Simulation summary

wet-etch step in which aqueous OH⁻ breaks the Ta-O bond of the Ta₂O₅ cluster model TaO(OH)₂-OTaO(OH)₂, microsolvated by 4 additional H2O, c(etchant) = 1 mol/L, bond hydrolysis by LC-ωPBE-D3(BJ)/SMD//B3LYP-D4 (remark: this method missed its lab check; the change with temperature is unreliable; the metal has fewer neighbors than in many solids, so may react far more easily than its film; the metal may hold too few waters; ωB97M-V's barriers on metals are below measured ones; forms with a further bridge, which can be much lower, were left out) -> log10 of the Eyring rate per bond in s⁻¹ (80 °C, 1 mol/L of etchant) 4.3
aqueous Ge-H hydrolysis of the SiGe model cluster Ge(GeH₃)(SiH₃)₂-H by H2O, microsolvated by 3 additional waters, in pure water, direct adduct-free channel by r2SCAN-D4/SMD//B3LYP-D4 (remark: this method missed its lab check; the change with temperature is unreliable; ωB97M-V's barriers for Ge and SiGe are far above those from measured etch rates) -> log10 of the Eyring rate per bond in s⁻¹ (80 °C, in pure water) -14.5, log10 of the Eyring rate per bond in s⁻¹ (160 °C, in pure water) -10.8
Si-B bond breaking in the B-doped Si model anion SiF₃-BH₃⁻ by OH⁻ in aqueous solution, microsolvated by 3 extra waters, 1 mol/L etchant, associative route by r2SCAN-D4/SMD//B3LYP-D4 (remark: this method missed its lab check; the change with temperature is unreliable; continuum solvation is poor at so high a charge) -> log10 of the Eyring rate per bond in s⁻¹ (80 °C, 1 mol/L of etchant) -2.4
attack of HCl(aq) that breaks the Si–N bond of Si(NHSiH₃)₂F-NHSiH₃ (a cluster representing silicon nitride), 3 additional explicit water molecules, 1 M preassociated etchant, associative pathway by r2SCAN-D4/SMD//B3LYP-D4 (remark: this method missed its lab check; the change with temperature is unreliable; ωB97M-V's Si-N barriers are far below those from measured etch rates) -> log10 of the Eyring rate per bond in s⁻¹ (80 °C, 1 mol/L of preassociated etchant) 3.0
Ge-Ge bond cleavage by HF in the germanium cluster model Ge(GeH₃)(OH)₂-GeH₃ in water, 1 extra explicit H2O, 1 M etchant, direct path, no adduct by ωB97M-V/C-PCM//B3LYP-D4 (remark: this method missed its lab check; the change with temperature is unreliable; ωB97M-V's barriers for Ge and SiGe are far above those from measured etch rates) -> log10 of the Eyring rate per bond in s⁻¹ (80 °C, 1 mol/L of etchant) -16.9
HF₂⁻ attack on the Si–N bond of Si(SiH₃)₃–NHSiH₃ (SiRN cluster model) in water, microsolvated by 3 extra waters, 1 mol/L etchant, associative route by ωB97M-V/C-PCM//B3LYP-D4 (remark: this method missed its lab check; the change with temperature is unreliable; ωB97M-V's Si-N barriers are far below those from measured etch rates) -> log10 of the Eyring rate per bond in s⁻¹ (80 °C, 1 mol/L of etchant) 3.6
the aqueous cleavage of the Si-N bond of SiCl(OH)2-NHSiH3 (a cluster model of nitride with leftover Cl) by HF with H3PO4, 3 further explicit waters, etchant at 1 mol/L, its parts already together, associative path by LC-ωPBE-D3(BJ)/SMD//B3LYP-D4 (remark: this method missed its lab check; the change with temperature is unreliable; ωB97M-V's Si-N barriers are far below those from measured etch rates) -> log10 of the Eyring rate per bond in s⁻¹ (80 °C, 1 mol/L of preassociated etchant) 4.4, log10 of the Eyring rate per bond in s⁻¹ (160 °C, 1 mol/L of preassociated etchant) 4.0
aqueous cleavage of the Ge-Ge bond of Ge(OH)-Ge at a corner of a ten-atom cage cut from germanium and capped with H, as on a (111) face (a cluster model of germanium) by HF, microsolvated by 3 extra waters, 1 mol/L etchant, associative route by r2SCAN-D4/SMD//B3LYP-D4 (remark: this method missed its lab check; the change with temperature is unreliable; rough, as its top isn't a saddle; ωB97M-V's barriers for Ge and SiGe are far above those from measured etch rates) -> log10 of the Eyring rate per bond in s⁻¹ (80 °C, 1 mol/L of etchant) -7.9
acid-mediated hydrolysis of the silicon–fluorine bond by aqueous H₃O⁺ on a halogen-etched silicon surface modeled as a Si(SiH₃)₃–F cluster, reactants plus 2 explicit H2O, etchant conc. 1 M, direct non-adduct route by ωB97M-V/C-PCM//B3LYP-D4 (remark: this method missed its lab check; the change with temperature is unreliable; probably too high, as the hydronium must stay beside the bond) -> log10 of the Eyring rate per bond in s⁻¹ (80 °C, 1 mol/L of etchant) -0.7, log10 of the Eyring rate per bond in s⁻¹ (160 °C, 1 mol/L of etchant) 0.3
rupture of the B–O bond of B(OH)F-OSi(OH)₃ (a molecular model of borosilicate glass) by the H₂PO₄⁻ anion in water, microsolvated by 3 extra waters, 1 mol/L etchant, associative route by PBE0-D3(BJ)/SMD//B3LYP-D4 (remark: this method missed its lab check; the change with temperature is unreliable) -> log10 of the Eyring rate per bond in s⁻¹ (80 °C, 1 mol/L of etchant) 6.6, log10 of the Eyring rate per bond in s⁻¹ (160 °C, 1 mol/L of etchant) 7.5
reaction of HF₂⁻ with the SiGe oxide model cluster Ge(OH)₃-OSiH₃ in water that breaks the Ge–O bond, microsolvated by 6 extra waters, 1 mol/L etchant, associative route by r2SCAN-D4/SMD//B3LYP-D4 (remark: this method missed its lab check; the change with temperature is unreliable) -> log10 of the Eyring rate per bond in s⁻¹ (80 °C, 1 mol/L of etchant) 6.2
Si(CH₃)F₂–OSiH₃ + HF₂⁻(aq) (Si–O cleavage, low-k SiCOH cluster model), microsolvated by 3 extra waters, 1 mol/L etchant, associative route by PBE0-D3(BJ)/SMD//B3LYP-D4 (remark: this method missed its lab check; the change with temperature is unreliable; the vibrations don't confirm a saddle) -> log10 of the Eyring rate per bond in s⁻¹ (80 °C, 1 mol/L of etchant) 2.9
reaction Si(SiH₃)F₂-SiH₃ + HF₂⁻ (Si-Si cleavage, aqueous, Si cluster model), 1 explicit waters beyond the reactants, c(etchant) = 1 mol/L, associative by DLPNO-CCSD(T)/CBS//B3LYP-D4 plus ωB97M-V/SMD solvation (remark: this method missed its lab check; the change with temperature is unreliable; with so few waters the barrier may be far off) -> log10 of the Eyring rate per bond in s⁻¹ (80 °C, 1 mol/L of etchant) 2.8
aqueous-phase Ti–N bond scission by F⁻ in the model cluster TiF₃-NHTi(OH)₃ for the oxidised surface of titanium nitride, explicit solvation by 3 further H2O, 1 mol dm⁻³ etchant, mechanism in which the metal first coordinates the new ligand by LC-ωPBE-D3(BJ)/SMD//B3LYP-D4 (remark: this method missed its lab check; the change with temperature is unreliable; the metal has fewer neighbors than in many solids, so may react far more easily than its film; the metal may hold too few waters; ωB97M-V's barriers on metals are below measured ones; forms with a further bridge, which can be much lower, were left out) -> log10 of the Eyring rate per bond in s⁻¹ (80 °C, 1 mol/L of etchant) 7.5
attack by H₂O₂, with retention of its O–O bond, that ruptures the Zr–O bond of a Zr(OH)₂F-OZr(OH)₃ cluster representing ZrO₂ in aqueous medium, explicit solvation by 3 further H2O, 1 mol dm⁻³ etchant, mechanism in which the metal first coordinates the new ligand by r2SCAN-D4/SMD//B3LYP-D4 (remark: this method missed its lab check; the change with temperature is unreliable; the metal has fewer neighbors than in many solids, so may react far more easily than its film; the metal may hold too few waters; ωB97M-V's barriers on metals are below measured ones; forms with a further bridge, which can be much lower, were left out) -> log10 of the Eyring rate per bond in s⁻¹ (80 °C, 1 mol/L of etchant) 5.5
cleavage of the W–O bond by HF in water for the WO₂(OH)-OWO₂OH cluster model of WO₃, explicit solvation by 3 further H2O, 1 mol dm⁻³ etchant, mechanism in which the metal first coordinates the new ligand by PBE0-D3(BJ)/SMD//B3LYP-D4 (remark: this method missed its lab check; the metal has fewer neighbors than in many solids, so may react far more easily than its film; the metal may hold too few waters; ωB97M-V's barriers on metals are below measured ones; forms with a further bridge, which can be much lower, were left out) -> log10 of the Eyring rate per bond in s⁻¹ (25 °C, 1 mol/L of etchant) 5.1
aqueous cleavage of the Si-Si bond of SiH(OSiH3)2-SiH3 (a cluster model of silicon's native oxide) by HF2⁻ with NH4⁺, 3 additional explicit water molecules, 1 M preassociated etchant, associative pathway by LC-ωPBE-D3(BJ)/SMD//B3LYP-D4 (remark: this method missed its lab check; the change with temperature is unreliable; B3LYP-D4 and ωB97M-V disagree, so the saddle may be misplaced) -> log10 of the Eyring rate per bond in s⁻¹ (80 °C, 1 mol/L of preassociated etchant) -1.7
the aqueous cleavage of the Si-O bond of Si(C(CH3)3)(CH3)2-OSiH3 (a cluster model of a silylated oxide or low-k film) by acid hydrolysis with H3O⁺, 3 further explicit waters, etchant at 1 mol/L, direct path with no adduct by r2SCAN-D4/SMD//B3LYP-D4 (remark: this method missed its lab check; the change with temperature is unreliable; probably too high, as the hydronium must stay beside the bond) -> log10 of the Eyring rate per bond in s⁻¹ (80 °C, 1 mol/L of etchant) -6.1, log10 of the Eyring rate per bond in s⁻¹ (160 °C, 1 mol/L of etchant) -4.2
cleavage of the Si–O bond by H₃PO₄ in water for the SiF₃-OSi(OH)₃ cluster model of SiO₂, microsolvated by 4 extra waters, 1 mol/L etchant, associative route by PBE0-D3(BJ)/SMD//B3LYP-D4 (remark: this method missed its lab check; the change with temperature is unreliable; the vibrations don't confirm a saddle) -> log10 of the Eyring rate per bond in s⁻¹ (80 °C, 1 mol/L of etchant) 4.6, log10 of the Eyring rate per bond in s⁻¹ (160 °C, 1 mol/L of etchant) 3.9
HF-induced cleavage of the Si-C bond of Si(OH)₃-CF₃ in water (cluster model of an as-deposited or plasma-treated low-k film), microsolvated by 3 extra waters, 1 mol/L etchant, associative route by ωB97M-V/C-PCM//B3LYP-D4 (remark: this method missed its lab check; the change with temperature is unreliable) -> log10 of the Eyring rate per bond in s⁻¹ (80 °C, 1 mol/L of etchant) -1.5
HF₂⁻-mediated Y–O bond cleavage in the Y(OH)₂(H₂O)-OSi(OH)₃ cluster model of yttrium silicate in aqueous solution, explicit solvation by 3 further H2O, 1 mol dm⁻³ etchant, mechanism in which the metal first coordinates the new ligand by LC-ωPBE-D3(BJ)/SMD//B3LYP-D4 (remark: this method missed its lab check; the change with temperature is unreliable; the metal has fewer neighbors than in many solids, so may react far more easily than its film; the metal may hold too few waters; ωB97M-V's barriers on metals are below measured ones; forms with a further bridge, which can be much lower, were left out) -> log10 of the Eyring rate per bond in s⁻¹ (80 °C, 1 mol/L of etchant) 8.0
Si–O bond hydrolysis of Si(SiH₃)₃–OH (Si cluster model) in water, microsolvated by 3 additional waters, in pure water, associative channel by DLPNO-CCSD(T)/CBS//B3LYP-D4 plus ωB97M-V/SMD solvation (remark: this method missed its lab check; the change with temperature is unreliable) -> log10 of the Eyring rate per bond in s⁻¹ (80 °C, in pure water) -5.7, log10 of the Eyring rate per bond in s⁻¹ (160 °C, in pure water) -4.0
aqueous-phase rupture of the Ta–O linkage in TaO(OH)₂-OTaO(OH)₂, a cluster mimicking Ta₂O₅, by a pair of HF molecules, with 3 extra waters treated explicitly, 1 mol L⁻¹ preassembled etchant, metal first coordinates the incoming group by ωB97M-V/C-PCM//B3LYP-D4 (remark: this method missed its lab check; the change with temperature is unreliable; rough, as its top isn't a saddle; the metal has fewer neighbors than in many solids, so may react far more easily than its film; the metal may hold too few waters; ωB97M-V's barriers on metals are below measured ones; forms with a further bridge, which can be much lower, were left out) -> log10 of the Eyring rate per bond in s⁻¹ (80 °C, 1 mol/L of preassociated etchant) -0.8
the aqueous cleavage of the Si-O bond of Si(OH)F2-OSiH3 (a cluster model of SiO2) by water, 4 further explicit waters, in pure water, associative path by LC-ωPBE-D3(BJ)/SMD//B3LYP-D4 (remark: this method missed its lab check; the change with temperature is unreliable) -> log10 of the Eyring rate per bond in s⁻¹ (80 °C, in pure water) 4.9, log10 of the Eyring rate per bond in s⁻¹ (160 °C, in pure water) 4.5
the aqueous cleavage of the Si-Si bond of Si(OH)3-SiH2SiH3 (a cluster model of silicon) by OH⁻, 3 further explicit waters, etchant at 1 mol/L, associative path by DLPNO-CCSD(T)/CBS//B3LYP-D4 plus ωB97M-V/SMD solvation (remark: this method missed its lab check; the change with temperature is unreliable) -> log10 of the Eyring rate per bond in s⁻¹ (80 °C, 1 mol/L of etchant) 4.8
aqueous cleavage of the Si-O bond of Si(OH)3-OC2H5 (a cluster model of deposited SiO2) by HF with H3O⁺, 3 additional explicit water molecules, 1 M preassociated etchant, associative pathway by PBE0-D3(BJ)/SMD//B3LYP-D4 (remark: this method missed its lab check; the change with temperature is unreliable) -> log10 of the Eyring rate per bond in s⁻¹ (80 °C, 1 mol/L of preassociated etchant) 1.7
the aqueous cleavage of the Ge-Si bond of Ge(OH)3-SiH3 (a cluster model of SiGe) by OH⁻ with N(CH3)4⁺, 3 further explicit waters, etchant at 1 mol/L, its parts already together, associative path by PBE0-D3(BJ)/SMD//B3LYP-D4 (remark: this method missed its lab check; the change with temperature is unreliable; ωB97M-V's barriers for Ge and SiGe are far above those from measured etch rates) -> log10 of the Eyring rate per bond in s⁻¹ (80 °C, 1 mol/L of preassociated etchant) 0.5
H₃PO₄-induced scission of the Si–O linkage of Si(OH)₃-OH in the aqueous phase, microsolvated by 4 extra waters, 1 mol/L etchant, associative route by LC-ωPBE-D3(BJ)/SMD//B3LYP-D4 (remark: this method missed its lab check; the change with temperature is unreliable) -> log10 of the Eyring rate per bond in s⁻¹ (80 °C, 1 mol/L of etchant) 1.3, log10 of the Eyring rate per bond in s⁻¹ (160 °C, 1 mol/L of etchant) 1.5
the aqueous cleavage of the Mo-O bond of MoO2(OH)-OMoO2OH (a cluster model of MoO3) by HF with H3O⁺, 3 further explicit waters, etchant at 1 mol/L, its parts already together, a path on which the metal first binds the new group by LC-ωPBE-D3(BJ)/SMD//B3LYP-D4 (remark: this method missed its lab check; the change with temperature is unreliable; rough, as its top isn't a saddle; the metal has fewer neighbors than in many solids, so may react far more easily than its film; the metal may hold too few waters; ωB97M-V's barriers on metals are below measured ones; forms with a further bridge, which can be much lower, were left out) -> log10 of the Eyring rate per bond in s⁻¹ (80 °C, 1 mol/L of preassociated etchant) 8.0
aqueous cleavage of the Si-O bond of SiH-O at a corner of the cage Si4O6, whose other corners bear H (a cluster model of hydrogen silsesquioxane) by F⁻, microsolvated by 3 extra waters, 1 mol/L etchant, associative route by r2SCAN-D4/SMD//B3LYP-D4 (remark: this method missed its lab check; the change with temperature is unreliable; rough, as its top isn't a saddle) -> log10 of the Eyring rate per bond in s⁻¹ (80 °C, 1 mol/L of etchant) 6.0
the aqueous cleavage of the Si-O bond of Si(OSiH3)(OH)2-OSiH3 (a cluster model of SiO2) by acid hydrolysis with H3O⁺, 6 further explicit waters, etchant at 1 mol/L, associative path by r2SCAN-D4/SMD//B3LYP-D4 (remark: this method missed its lab check; the change with temperature is unreliable; probably too high, as the hydronium must stay beside the bond) -> log10 of the Eyring rate per bond in s⁻¹ (80 °C, 1 mol/L of etchant) -0.1, log10 of the Eyring rate per bond in s⁻¹ (160 °C, 1 mol/L of etchant) 0.3
solution-phase oxidation of the Si-Si linkage of SiF₃-SiF₃ (a molecular cluster representing silicon) by H₂O₂ in water, 3 additional explicit water molecules, 1 M etchant, stepwise oxidation by r2SCAN-D4/SMD//B3LYP-D4 (remark: this method missed its lab check; the change with temperature is unreliable) -> log10 of the Eyring rate per bond in s⁻¹ (80 °C, 1 mol/L of etchant) 9.7